* Al3GaIn2Se3S3 (P31m, trigonal): rVV10 arithmetic mean of the Voigt and Reuss shear moduli 15.96 GPa, modulus of elasticity (Hill average) 40.91 GPa, frequency of the highest optical mode at Γ in the computed cell 379.1 cm⁻¹, ΔH_mix relative to GaAlSeS (P3m1) and InAlSeS (P3m1) 2.696 meV atom⁻¹, Poisson's ratio from the Hill-averaged bulk and shear moduli 0.281